r²SCAN predicts that tetragonal BiLaOSe2 (space group P4/nmm, tetragonal) has a net magnetic moment μ of 0.00 Bohr magnetons per atom.
r2SCAN, averaged at 300 K gives orthorhombic Br2InTl (space group Pmmn, orthorhombic) a ⟨m_h*⟩ of 0.51 m_0.
r²SCAN gives orthorhombic Ge3HfNi2Sc2 (space group Cmcm, orthorhombic) a degree of current spin polarization (negative when minority-spin dominated) of 0.0 %, a min. plasma freq. over all directions of 2.72 eV, a highest Drude plasma frequency along any direction of 2.90 eV, a ρλ figure of merit of 19.1 10⁻¹⁶ Ω m², a ρ × λ (best axis) of 16.3 10⁻¹⁶ Ω m² and a ρλ figure of merit along the least favorable axis of 22.2 10⁻¹⁶ Ω m².
G₀W₀@r2SCAN predicts that trigonal ordered Sc0.5Al0.5N (space group P3m1, trigonal) (start: r²SCAN) has a lowest direct QP gap from one-shot GW starting from r2SCAN of 4.87 eV and a difference between the direct and fundamental band gaps (G0W0 from r2SCAN) of 0.41 eV.
r²SCAN gives NbO2F (space group Pmma) a formation energy of -3.06 eV per atom.
optB86b-vdW predicts that Ba2P (space group R-3m) has a net magnetic moment μ of 0.00 Bohr magnetons per atom.
HSE06 predicts that monoclinic F2PRbSe2 (space group C2/c, monoclinic) has a calculated minimum direct energy gap of 3.71 eV.
r2SCAN+rVV10 gives tetragonal HfTe (space group P4/nmm, tetragonal) a formation energy of -0.80 eV per atom.